Crystal & Symmetry & Functional & Calculated E$_g$^dir [eV] \\
\hline
orthorhombic In$_2$NpCl$_3$F$_3$ & Amm2, orthorhombic & HSE06 & 1.16 \\